Hf₀.₅Zr₀.₅O₂ (polar orthorhombic Pca2₁) doped with Y on 6.25% of the cation sublattice and charge-balanced by vacancies on 1.56% of O sites, (111) film at -3% biaxial strain, one quasi-random Hf15Zr15Y2O63 cell, lowest unconstrained path found for polarization reversal in 32 formula units | r2SCAN+rVV10 (remark: the saddle is unconfirmed) | volume per cation site at the transition state 33.08 Å³ | calculated E_gap (at the transition state) 4.38 eV
w-AlN:Sc with Sc at 33.3% of cation sites, (0001) film at +2% biaxial strain, one quasi-random Al32Sc16N48 cell, lowest unconstrained path found for polarization reversal in 48 formula units | r2SCAN+rVV10 | volume per cation site at the transition state 23.21 Å³ | c/a (TS) 1.456 | calculated E_gap (at the transition state) 2.88 eV
polar orthorhombic (Pca21) HfO2 with Gd on 12.5% of the cation sites and compensating vacancies on 3.12% of the O sites, stress-free, one quasi-random Hf28Gd4O62 cell, lowest unconstrained path found for polarization reversal in 32 formula units | r2SCAN+rVV10 (remark: the saddle is unconfirmed; 4f levels left out) | volume per cation site at the transition state 34.01 Å³ | calculated E_gap (at the transition state) 4.45 eV
w-ZnO:Ca with Ca at 25% of cation sites, stress-free, one quasi-random Zn36Ca12O48 cell, lowest unconstrained path found for polarization reversal in 48 formula units | r2SCAN+rVV10 | volume per cation site at the transition state 25.79 Å³ | c/a (TS) 1.506 | calculated E_gap (at the transition state) 1.92 eV
Hf₀.₅Zr₀.₅O₂ (polar orthorhombic Pca2₁) doped with Bi on 12.5% of the cation sublattice and charge-balanced by vacancies on 3.12% of O sites, stress-free, one quasi-random Hf14Zr14Bi4O62 cell, uniform polarization reversal with oxygen crossing the cation planes, through Pbcm | r2SCAN+rVV10 | volume per cation site at the transition state 33.70 Å³ | calculated E_gap (at the transition state) 2.82 eV
ZrO₂ (polar orthorhombic Pca2₁) doped with Nd on 6.25% of the cation sublattice and charge-balanced by vacancies on 1.56% of O sites, stress-free, one quasi-random Zr30Nd2O63 cell | r2SCAN+rVV10 | unit-cell volume per cation site 34.46 Å³ | mean anion polar displacement (fluorite reference) 0.273 angstrom
antipolar Pbca phase of Hf₀.₅Zr₀.₅O₂ with 6.25% of the cations replaced by Y, another 6.25% by Ga and 3.12% of the O atoms removed for charge compensation, stress-free, one quasi-random Hf14Zr14Y2Ga2O62 cell | r2SCAN+rVV10 | unit-cell volume per cation site 33.49 Å³
wurtzite AlN with Lu on 33.3% of the cation sites, (0001) film at +2% biaxial strain, one quasi-random Al32Lu16N48 cell | r2SCAN+rVV10 | unit-cell volume per cation site 24.66 Å³ | ratio of lattice constants c/a 1.478 | mean u parameter 0.4032 | mean of the two in-plane normal stresses (positive in tension) 5.3 GPa
polar orthorhombic (Pca21) HfO2 with Ba on 3.12% of the cation sites and compensating vacancies on 1.56% of the O sites, (111) film at +1% biaxial strain, one quasi-random Hf31BaO63 cell, uniform polarization reversal through the tetragonal structure | r2SCAN+rVV10 (remark: the tetragonal structure is distorted) | volume per cation site at the transition state 33.68 Å³ | calculated E_gap (at the transition state) 4.69 eV
polar orthorhombic (Pca21) ZrO2 with Al on 3.12% of the cation sites, Gd on 3.12% of the cation sites and compensating vacancies on 1.56% of the O sites, stress-free, one quasi-random Zr30AlGdO63 cell, uniform polarization reversal with the polar and spacer layers swapping roles | r2SCAN+rVV10 (remark: 4f levels left out) | volume per cation site at the transition state 34.30 Å³ | calculated E_gap (at the transition state) 4.14 eV
w-AlN:Cr with Cr at 25% of cation sites, stress-free, one quasi-random Al36Cr12N48 cell | r2SCAN+rVV10 | unit-cell volume per cation site 21.24 Å³ | ratio of lattice constants c/a 1.560 | mean u parameter 0.3895 | net spin moment per supercell from a spin-parallel start 36 Bohr magnetons
Hf₀.₅Zr₀.₅O₂ (polar orthorhombic Pca2₁) doped with Be on 3.12% of the cation sublattice and charge-balanced by vacancies on 1.56% of O sites, (111) film at 0% biaxial strain, one quasi-random Zr16Hf15BeO63 cell | r2SCAN+rVV10 | unit-cell volume per cation site 33.58 Å³ | mean anion polar displacement (fluorite reference) 0.235 angstrom | mean of the two in-plane normal stresses (positive in tension) 0.3 GPa
ZrO₂ (polar orthorhombic Pca2₁) doped with Ca on 3.12% of the cation sublattice and charge-balanced by vacancies on 1.56% of O sites, clamped to the polar phase's (111) plane at -2% biaxial strain, in its own lowest orientation, one quasi-random Zr31CaO63 cell | r2SCAN+rVV10 | unit-cell volume per cation site 33.33 Å³ | mean of the two in-plane normal stresses (positive in tension) -7.7 GPa
wurtzite AlN with 25% Zn and 8.33% W on the cation sublattice, stress-free, one quasi-random Al32Zn12W4N48 cell, lowest unconstrained path found for polarization reversal in 48 formula units | r2SCAN+rVV10 | volume per cation site at the transition state 22.61 Å³ | c/a (TS) 1.621 | calculated E_gap (at the transition state) 0.38 eV
wurtzite Ga0.75Sc0.25N with Lu on 4.17% of the cation sites, stress-free, one quasi-random Ga34Sc12Lu2N48 cell | r2SCAN+rVV10 | unit-cell volume per cation site 24.38 Å³ | ratio of lattice constants c/a 1.580 | mean u parameter 0.3852
non-polar orthorhombic (Pbcn) HfO2 with Sr on 6.25% of the cation sites and compensating vacancies on 3.12% of the O sites, with the dopants filling adjacent cation planes in turn, normal to the polar phase's b axis, stress-free, Hf30Sr2O62 cell | r2SCAN+rVV10 | unit-cell volume per cation site 36.53 Å³
wurtzite AlN with 8.33% Mg and 8.33% Hf on the cation sublattice, stress-free, one quasi-random Al40Mg4Hf4N48 cell, lowest unconstrained path found for polarization reversal in 48 formula units | r2SCAN+rVV10 | volume per cation site at the transition state 22.10 Å³ | c/a (TS) 1.578 | calculated E_gap (at the transition state) 2.85 eV
polar orthorhombic (Pca21) Hf0.25Zr0.75O2 with Ge on 6.25% of the cation sites, stress-free, one quasi-random Zr23Hf7Ge2O64 cell | r2SCAN+rVV10 | unit-cell volume per cation site 33.65 Å³ | mean anion polar displacement (fluorite reference) 0.237 angstrom
w-Al₀.₇₅Sc₀.₂₅N:Gd with Gd at 16.7% of cation sites, stress-free, one quasi-random Al28Sc12Gd8N48 cell | r2SCAN+rVV10 | unit-cell volume per cation site 24.83 Å³ | ratio of lattice constants c/a 1.522 | mean u parameter 0.3972
t-phase (P42/nmc) HfO₂ with an uncompensated O-vacancy concentration of 1.56% of O sites, clamped to the polar phase's (001) plane at -2% biaxial strain, in its own lowest orientation, Hf32O63 cell | r2SCAN+rVV10 | unit-cell volume per cation site 32.70 Å³ | mean of the two in-plane normal stresses (positive in tension) -2.8 GPa
tetragonal (P42/nmc) Hf0.5Zr0.5O2 with Lu on 6.25% of the cation sites and compensating vacancies on 1.56% of the O sites, clamped to the polar phase's (001) plane at 0% biaxial strain, in its own lowest orientation, one quasi-random Hf15Zr15Lu2O63 cell | r2SCAN+rVV10 (remark: the tetragonal cell is distorted, and is tetragonal only on average) | unit-cell volume per cation site 33.75 Å³ | mean of the two in-plane normal stresses (positive in tension) 1.2 GPa
polar orthorhombic (Pca21) ZrO2 with Ge on 12.5% of the cation sites, with the dopants clustered on neighbouring sites, stress-free, Zr28Ge4O64 cell | r2SCAN+rVV10 | unit-cell volume per cation site 33.52 Å³ | mean anion polar displacement (fluorite reference) 0.200 angstrom
w-AlN:Gd with Gd at 8.33% of cation sites, (0001) film at -2% biaxial strain, one quasi-random Al44Gd4N48 cell | r2SCAN+rVV10 | unit-cell volume per cation site 21.31 Å³ | ratio of lattice constants c/a 1.643 | mean u parameter 0.3776 | mean of the two in-plane normal stresses (positive in tension) -8.9 GPa
Al-doped tetragonal (P42/nmc) ZrO₂ with Al on 6.25% of cation sites and compensating vacancies on 1.56% of O sites, clamped to the polar phase's (111) plane at -1% biaxial strain, in its own lowest orientation, one quasi-random Zr30Al2O63 cell | r2SCAN+rVV10 | unit-cell volume per cation site 33.38 Å³ | mean of the two in-plane normal stresses (positive in tension) 0.1 GPa